DFT results

Within PBEsol on HSE06 geometries, Mg on the Zr site adjacent to C on the O site in m-zirconia (charge +1, spin 1/2, on the O site with 3 Zr at a mean 2.09 Å, about C1 symmetry, nucleus: Zr with 7 O at 2.05 to 2.30 Å, 3.0 Å from the atom with the most spin) (remark: this charge is never the stable one; the isotropic part lacks core polarization) is found to have an anisotropic component (A∥ − A_iso)/2 of the ⁹¹Zr hyperfine tensor of -3.75 MHz.